DFT results

the reaction MoHCp(CO)3* → MoH(CO)3* + (Cp)* on Mo(110) precovered with 9.1 CO per nm² (supercell area of 1.75 nm²) was studied in harmonic transition-state theory on rev-vdW-DF2 (remark: this method missed its lab check on clean surfaces' barriers; only an estimate, as no saddle converged; may be too fast, as any rise to the separated fragments isn't counted), where its log10 of the forward rate constant in s⁻¹ (200 °C) equals -38.4, its log10 of the forward rate constant in s⁻¹ (300 °C) equals -28.8, its log10 of the forward rate constant in s⁻¹ (400 °C) equals -22.1 and its log10 of the reaction probability per collision from the gas (300 °C, if the layer doesn't block it) equals -13.8.
Within harmonic transition-state theory on optB88-vdW//rev-vdW-DF2, the reaction cyclo[C(CHC)CCCHCH]* → cyclo[CCCCHCH]* + CHC* on Ru(10-15) precovered with 8.9 O per nm² (supercell area of 1.35 nm²) (remark: the same calculation in rev-vdW-DF2 missed its lab check on clean surfaces' barriers; the layer rearranges into a higher form than its reference, and a lower one may exist; the search may have missed a lower arrangement of the layer) is found to have a log10 of the forward rate constant in s⁻¹ (200 °C) of -2.1, a log10 of the forward rate constant in s⁻¹ (300 °C) of 0.6, a log10 of the forward rate constant in s⁻¹ (400 °C) of 2.5 and a log10 of the backward rate constant in s⁻¹ (300 °C, per site at unit coverages) of 5.4.
Within harmonic transition-state theory on optB88-vdW//rev-vdW-DF2, the reaction Ni(dmap)2* → Ni(CH3N(CH3)CH2C(CH3)O)(dmap)* + H* on Al/Ni-terminated NiAl(110) precovered with 7.3 CH3 per nm² (1.64 nm² cell, dmap: 1-dimethylamino-2-propoxide) (remark: the same calculation in rev-vdW-DF2 missed its lab check on clean surfaces' barriers; may be too fast, as any rise to the separated fragments isn't counted) is found to have a log10 of the forward rate constant in s⁻¹ (200 °C) of -1.9, a log10 of the forward rate constant in s⁻¹ (300 °C) of 0.8, a log10 of the forward rate constant in s⁻¹ (400 °C) of 2.6 and a log10 of the reaction probability per collision from the gas (300 °C, if the layer doesn't block it) of -8.3.
the elementary step SiH3CH3* → SiH2CH3* + H* on NiSi2(111) (Si termination) with CH3 pre-adsorbed at 5.2 per nm² (supercell area of 1.15 nm²) was studied in harmonic transition-state theory on r2SCAN+rVV10//rev-vdW-DF2 (remark: the same calculation in rev-vdW-DF2 missed its lab check on clean surfaces' barriers), where its log10 of the forward rate constant in s⁻¹ (200 °C) equals 3.6, its log10 of the forward rate constant in s⁻¹ (300 °C) equals 4.9, its log10 of the forward rate constant in s⁻¹ (400 °C) equals 5.9, its log10 of the backward rate constant in s⁻¹ (300 °C, per site at unit coverages) equals 0.5 and its log10 of the reaction probability per collision from the gas (300 °C, if the layer doesn't block it) equals -7.7.
the reaction Ti(CH2)(CH3)* → Ti(CH3)* + CH2* on Si/Ti-terminated C54-TiSi2(131) (axes a < b < c) was studied in harmonic transition-state theory on optB88-vdW//rev-vdW-DF2 (remark: the same calculation in rev-vdW-DF2 missed its lab check on barriers; the saddle has no imaginary mode on a rigid slab), where its log10 of the forward rate constant in s⁻¹ (200 °C) equals 5.3, its log10 of the forward rate constant in s⁻¹ (300 °C) equals 6.5, its log10 of the forward rate constant in s⁻¹ (400 °C) equals 7.3 and its log10 of the backward rate constant in s⁻¹ (300 °C, per site at unit coverages) equals 10.6.
the reaction HCOOH* → CHOH* + O* on Ir(111) precovered with 1.9 hfac per nm² (1.61 nm² cell, hfac: hexafluoroacetylacetonate) was studied in harmonic transition-state theory on optB88-vdW//rev-vdW-DF2 (remark: the same calculation in rev-vdW-DF2 missed its lab check on clean surfaces' barriers), where its log10 of the forward rate constant in s⁻¹ (200 °C) equals 1.3, its log10 of the forward rate constant in s⁻¹ (300 °C) equals 3.1, its log10 of the forward rate constant in s⁻¹ (400 °C) equals 4.3 and its log10 of the backward rate constant in s⁻¹ (300 °C, per site at unit coverages) equals 6.7.
Within harmonic transition-state theory on r2SCAN+rVV10//rev-vdW-DF2, the reaction Hf(NH2)CpCl* → Hf(HCl)Cp(NH)* on Hf/N-terminated HfN(100) (remark: the same calculation in rev-vdW-DF2 missed its lab check on barriers; the path's real top is probably higher; probably too high; only an estimate, as no saddle converged) is found to have a log10 of the forward rate constant in s⁻¹ (200 °C) of -20.9, a log10 of the forward rate constant in s⁻¹ (300 °C) of -14.8 and a log10 of the forward rate constant in s⁻¹ (400 °C) of -10.5.
the reaction MoF6* + SiI3* → MoF5* + SiFI3* on Si-terminated hexagonal MoSi2(10-11) was studied in harmonic transition-state theory on optB88-vdW//rev-vdW-DF2 (remark: the same calculation in rev-vdW-DF2 missed its lab check on barriers; the surface itself rearranges; an adsorbate has partly split; a much lower path may exist; only an estimate, as no saddle converged; further bonds break past the saddle), where its log10 of the forward rate constant in s⁻¹ (200 °C, per site at unit coverages) equals -7.2, its log10 of the forward rate constant in s⁻¹ (300 °C, per site at unit coverages) equals -3.9 and its log10 of the forward rate constant in s⁻¹ (400 °C, per site at unit coverages) equals -1.5.
the elementary step C2H2* → CHC* + H* on the Al/Cu-terminated θ-CuAl2(101) surface was studied in harmonic transition-state theory on RPBE//rev-vdW-DF2, where its log10 of the forward rate constant in s⁻¹ (200 °C) equals -4.5, its log10 of the forward rate constant in s⁻¹ (300 °C) equals -1.3, its log10 of the forward rate constant in s⁻¹ (400 °C) equals 0.9, its log10 of the backward rate constant in s⁻¹ (300 °C, per site at unit coverages) equals 5.3 and its log10 of the reaction probability per collision from the gas (300 °C) equals -6.0.
Within harmonic transition-state theory on r2SCAN+rVV10//rev-vdW-DF2, the reaction H2* + Cl* → HCl* + H* on Ru/Si-terminated CsCl-type RuSi(110) precovered with 8.2 Cl per nm² (supercell area of 0.97 nm²) (remark: the same calculation in rev-vdW-DF2 missed its lab check on clean surfaces' barriers; the layer rearranges into a higher form than its reference, and a lower one may exist; the surface itself rearranges; the layer has a lower arrangement that the search missed; the search may have missed a lower arrangement of the layer) is found to have a log10 of the forward rate constant in s⁻¹ (200 °C, per site at unit coverages) of 1.8, a log10 of the forward rate constant in s⁻¹ (300 °C, per site at unit coverages) of 3.7 and a log10 of the forward rate constant in s⁻¹ (400 °C, per site at unit coverages) of 5.1.
the reaction Zr(CH3)Cp2* → Zr(CH3)(Cp)* + (Cp)* on Al-terminated D023-ZrAl3(110) was studied in harmonic transition-state theory on rev-vdW-DF2 (remark: this method missed its lab check on barriers; the barrier may be far too high, as the path may not begin at the reactant's lowest pose), where its log10 of the forward rate constant in s⁻¹ (200 °C) equals 5.0, its log10 of the forward rate constant in s⁻¹ (300 °C) equals 6.5, its log10 of the forward rate constant in s⁻¹ (400 °C) equals 7.5 and its log10 of the backward rate constant in s⁻¹ (300 °C, per site at unit coverages) equals 2.4.
Within harmonic transition-state theory on optB88-vdW//rev-vdW-DF2, the reaction WH2Cp2* → WH2(Cp)* + (Cp)* on W(110) (remark: the same calculation in rev-vdW-DF2 missed its lab check on barriers; an adsorbate's ring lies on the surface, and has nearly left its metal; the barrier may be too low, as DFT didn't follow the whole path; the barrier may be far too high, as the path may not begin at the reactant's lowest pose; it probably has a faster way to split) is found to have a log10 of the forward rate constant in s⁻¹ (200 °C) of 7.5, a log10 of the forward rate constant in s⁻¹ (300 °C) of 8.4 and a log10 of the forward rate constant in s⁻¹ (400 °C) of 9.0.
Within harmonic transition-state theory on r2SCAN+rVV10//rev-vdW-DF2, the reaction Ta(CH3O)5* → Ta(CH3O)4* + CH3O* on N-terminated ε-TaN(10-11) (remark: the same calculation in rev-vdW-DF2 missed its lab check on barriers) is found to have a log10 of the forward rate constant in s⁻¹ (200 °C) of 7.6, a log10 of the forward rate constant in s⁻¹ (300 °C) of 8.5, a log10 of the forward rate constant in s⁻¹ (400 °C) of 9.1, a log10 of the backward rate constant in s⁻¹ (300 °C, per site at unit coverages) of -3.6 and a log10 of the reaction probability per collision from the gas (300 °C) of 0.0.
the splitting of adsorbed SiBr2Cl2 into adsorbed SiBr2Cl and one chlorine adatom on the silicon-terminated (210) face of HfSi (axis lengths b < c < a) was studied in harmonic transition-state theory on optB88-vdW//rev-vdW-DF2 (remark: the same calculation in rev-vdW-DF2 missed its lab check on barriers; the saddle is mainly another motion than the bond's breaking), where its log10 of the forward rate constant in s⁻¹ (200 °C) equals 9.7, its log10 of the forward rate constant in s⁻¹ (300 °C) equals 10.2, its log10 of the forward rate constant in s⁻¹ (400 °C) equals 10.5, its log10 of the backward rate constant in s⁻¹ (300 °C, per site at unit coverages) equals -11.2 and its log10 of the reaction probability per collision from the gas (300 °C) equals 0.0.
Within harmonic transition-state theory on rev-vdW-DF2, the reaction CH3CH(CH3)NCHCNCH(CH3)CH3* → CH3CH(CH3)NCHCNC(CH3)CH3* + H* on Co/Si-terminated CoSi2(110) (remark: this method missed its lab check on barriers) is found to have a log10 of the forward rate constant in s⁻¹ (200 °C) of 3.2, a log10 of the forward rate constant in s⁻¹ (300 °C) of 4.8, a log10 of the forward rate constant in s⁻¹ (400 °C) of 6.0 and a log10 of the backward rate constant in s⁻¹ (300 °C, per site at unit coverages) of 7.4.
Within harmonic transition-state theory on optB88-vdW//rev-vdW-DF2, the dissociation of adsorbed Si3H8 into adsorbed SiH3SiH2SiH2 and H on the Cl-covered, Si-terminated TaSi2(10-12) surface (9.2 Cl nm⁻²) (supercell area of 1.53 nm²) (remark: the same calculation in rev-vdW-DF2 missed its lab check on clean surfaces' barriers; the surface itself rearranges; an adsorbed state may be short-lived; it may split as it lands; the layer has a lower arrangement that the search missed; the layer rearranges into a higher form than its reference, and a lower one may exist; may include a further rebuilding of the surface; the layer is metastable; getting through the layer probably has a higher barrier) is found to have a log10 of the forward rate constant in s⁻¹ (200 °C) of -0.8, a log10 of the forward rate constant in s⁻¹ (300 °C) of 1.2 and a log10 of the forward rate constant in s⁻¹ (400 °C) of 2.6.
the reaction Al(acac)Cl2* → AlCl2* + acac* on Al/Cu-terminated η2-CuAl(001) (axes b < c < a) (acac: acetylacetonate) was studied in harmonic transition-state theory on RPBE//rev-vdW-DF2 (remark: the saddle has no imaginary mode on a rigid slab; the barrier may be too low, as DFT didn't follow the whole path), where its log10 of the forward rate constant in s⁻¹ (200 °C) equals -1.2, its log10 of the forward rate constant in s⁻¹ (300 °C) equals 1.4, its log10 of the forward rate constant in s⁻¹ (400 °C) equals 3.2, its log10 of the backward rate constant in s⁻¹ (300 °C, per site at unit coverages) equals 2.9 and its log10 of the reaction probability per collision from the gas (300 °C) equals -14.1.
Within harmonic transition-state theory on r2SCAN+rVV10//rev-vdW-DF2, F atom transfer from adsorbed SiF3CH3 to the Si-terminated Mo5Si3(110) surface, leaving SiF2CH3* (remark: the same calculation in rev-vdW-DF2 missed its lab check on barriers) is found to have a log10 of the forward rate constant in s⁻¹ (200 °C) of 1.1, a log10 of the forward rate constant in s⁻¹ (300 °C) of 2.9, a log10 of the forward rate constant in s⁻¹ (400 °C) of 4.2, a log10 of the backward rate constant in s⁻¹ (300 °C, per site at unit coverages) of 2.2 and a log10 of the reaction probability per collision from the gas (300 °C) of -9.8.
Within harmonic transition-state theory on rev-vdW-DF2, the reaction cyclo[C(CH2)CHCHCHCH]* + O* → cyclo[C(CH)CHCHCHCH]* + OH* on Rh(100) (remark: this method missed its lab check on barriers) is found to have a log10 of the forward rate constant in s⁻¹ (200 °C, per site at unit coverages) of -1.0, a log10 of the forward rate constant in s⁻¹ (300 °C, per site at unit coverages) of 1.3, a log10 of the forward rate constant in s⁻¹ (400 °C, per site at unit coverages) of 3.0 and a log10 of the backward rate constant in s⁻¹ (300 °C, per site at unit coverages) of 3.6.
Within harmonic transition-state theory on optB88-vdW//rev-vdW-DF2, the reaction Pt(CH2CHCH2)2* + H* → Pt(CH2CHCH2)* + CH3CHCH2* on Si-terminated PtSi(011) (axes b < a < c) precovered with 2.5 H per nm² (supercell area of 1.58 nm²) (remark: the same calculation in rev-vdW-DF2 missed its lab check on clean surfaces' barriers; the barrier may be too low, as DFT didn't follow the whole path; DFT didn't follow the whole path; may be too fast, as any rise to the separated fragments isn't counted) is found to have a log10 of the forward rate constant in s⁻¹ (200 °C, per site at unit coverages) of -4.9, a log10 of the forward rate constant in s⁻¹ (300 °C, per site at unit coverages) of -1.7 and a log10 of the forward rate constant in s⁻¹ (400 °C, per site at unit coverages) of 0.5.
the reaction Al(CH3)3* → Al(CH3)2* + CH3* on Al-terminated γ-TiAl(110) precovered with 8.8 Cl per nm² (supercell area of 1.37 nm²) was studied in harmonic transition-state theory on r2SCAN+rVV10//rev-vdW-DF2 (remark: the same calculation in rev-vdW-DF2 missed its lab check on clean surfaces' barriers; the surface itself rearranges; the layer rearranges into a lower form than its reference; an adsorbed state may be short-lived; the layer has a lower arrangement that the search missed; counts from the reactant's rearranged layer; the search may have missed a lower arrangement of the layer; may include a further rebuilding of the surface; the layer is metastable; the slab's lower magnetic state isn't used), where its log10 of the forward rate constant in s⁻¹ (200 °C) equals 6.6, its log10 of the forward rate constant in s⁻¹ (300 °C) equals 7.7 and its log10 of the forward rate constant in s⁻¹ (400 °C) equals 8.5.
Within harmonic transition-state theory on RPBE//rev-vdW-DF2, the reaction NiCl2* + SiH3* → NiCl* + SiH3Cl* on Ni/Si-terminated NiSi(010) (axes b < a < c) (remark: a pose with a barely broken bond is lower) is found to have a log10 of the forward rate constant in s⁻¹ (200 °C, per site at unit coverages) of 7.0, a log10 of the forward rate constant in s⁻¹ (300 °C, per site at unit coverages) of 7.9 and a log10 of the forward rate constant in s⁻¹ (400 °C, per site at unit coverages) of 8.4.
Within harmonic transition-state theory on RPBE//rev-vdW-DF2, the reaction Si2H6* → SiH3SiH2* + H* on Si-terminated tetragonal WSi2(112) precovered with 9.6 CO per nm² (1.24 nm² cell) (remark: the surface itself rearranges; the layer rearranges into a lower form than its reference; an adsorbed state may be short-lived; the layer has a lower arrangement that the search missed; counts from the reactant's rearranged layer; the search may have missed a lower arrangement of the layer; may include a further rebuilding of the surface; the layer is metastable; the reactant is unbound in this method, so this means little) is found to have a log10 of the forward rate constant in s⁻¹ (200 °C) of -2.9, a log10 of the forward rate constant in s⁻¹ (300 °C) of -0.2 and a log10 of the forward rate constant in s⁻¹ (400 °C) of 1.6.
Within harmonic transition-state theory on r2SCAN+rVV10//rev-vdW-DF2, the reaction Al(N(CH3)2)(Cp)* → Al(N(CH3)2)* + (Cp)* on Al-terminated Ni2Al3(10-11) (remark: the same calculation in rev-vdW-DF2 missed its lab check on barriers) is found to have a log10 of the forward rate constant in s⁻¹ (200 °C) of 5.8, a log10 of the forward rate constant in s⁻¹ (300 °C) of 7.2, a log10 of the forward rate constant in s⁻¹ (400 °C) of 8.2 and a log10 of the backward rate constant in s⁻¹ (300 °C, per site at unit coverages) of 5.0.